- C10H16O2 (P21): r²SCAN+rVV10 electron density-of-states effective mass 6.5 mₑ, 300 K effective density of conduction-band states N_C 4.1e+20 cm^-3, energy separation to the next conduction band 0.00 eV, hole mass 15 mₑ, hole density-of-states effective mass 21 mₑ, effective density of states at the valence band edge at 300 K 2.4e+21 cm^-3
- CsTl4Br5 (Immm): r²SCAN+rVV10 shifted to the HSE06 gap index of refraction along a at a wavelength of 589 nm 2.17, n_b(589 nm) 2.16, refractive index n_c at 589 nm 2.16